Q: What does optB86b-vdW give for a 2D form of indium selenide (InSe) (R3m, No. 160) (2 layers)?
A: The ionization energy is 5.8 eV.